r2SCAN run on BaSm2ZnO5 in Pnma finished: vibrational free energy F_vib at T = 50 K = 49 meV/atom, vibrational free energy F_vib at T = 100 K = 46 meV/atom, vibrational free energy F_vib at T = 200 K = 33 meV/atom, vibrational free energy F_vib at T = 298 K = 11 meV/atom, vibrational free energy F_vib at T = 600 K = -97 meV/atom, vibrational free energy F_vib at T = 1000 K = -297 meV/atom